Simulation summary

According to rVV10, rhenium ditelluride (ReTe2) (No. 2) has an electron band mass of 0.99 m_0.
At the TM level, Mg4SnGeO8 (No. 216) shows an electron band mass of 0.30 m_0.
At the TASK level, AlGa2S3 (No. 8) shows an electron band mass of 0.78 m_0.
At the DFT-HSE06 level, Ga4SiGeTe2 (No. 82) (remark: doubtful) shows an electron band mass of 0.16 m_0.
According to r2SCAN+D3(BJ)-ATM+SOC, CsK5H4F2 (No. 12) has an electron band mass of 1.10 m_0.
According to MS2, Sn3Si3N8 (Pm) has an electron band mass of 0.29 m_0.
At the HISS+SOC level, RbMgAgTe2 (No. 119) shows an electron band mass of 0.19 m_0.
According to mBJ, SrAl2S2Se2 (No. 66) (remark: doubtful) has an electron band mass of 0.63 m_0.
According to r2SCAN+D4, CaO3 (Aea2) has an electron band mass of 1.39 m_0.
At the rMS-RPBEl level, BaYAuTe3 (No. 63) shows an electron band mass of 0.82 m_0.
According to DFT-PBEsol, Mg2Zn3STe4 (R3m) has an electron band mass of 0.12 m_0.
At the vdW-DF3-opt1 level, half-Heusler TiIrAs shows an electron band mass of 0.21 m_0.
At the DFT (LDA) level, a sheet of HfZrS3Se (C2/m) (3 layers) shows an electron band mass of 0.36 m_0.
According to DFT-r2SCAN, BaCuBiSe3 (P21/m) has an electron band mass of 0.31 m_0.
At the HISS+SOC level, BaSrMgAs2 (No. 36) shows an electron band mass of 0.35 m_0.
At the DFT-PBEsol level, scandium tantalate (ScTaO4) (No. 31) shows an electron band mass of 0.88 m_0.
According to DFT-PBEsol, ZrTi3Si4O16 (C2) (remark: doubtful: it relaxed to a cell whose proportions differ from the given one's by over 8%) has an electron band mass of 4.25 m_0.
According to HLE17, Cs2NH5 (No. 8) (remark: doubtful) has an electron band mass of 0.99 m_0.
According to mBEEF, Cs2K2CdP2 (R-3m) has an electron band mass of 0.35 m_0.
At the r2SCAN+rVV10 level, an isolated sheet of FeWO4Cl (No. 129) (1L) (remark: not the ground state) shows an electron band mass of 1.34 m_0.
According to DFT-HSE06, Rb2KNb3O9 (P3m1) has an electron band mass of 1.11 m_0.
According to r2SCAN+D3(BJ), S (C2/c) has an electron band mass of 0.46 m_0.
According to r2SCAN+D3(BJ)-ATM, Li4IrO4 (I4/m) (remark: not the ground state; doubtful) has an electron band mass of 4.37 m_0.
According to DFT-r2SCAN, CsRbMgFeH6 (No. 156) (remark: doubtful) has an electron band mass of 1.08 m_0.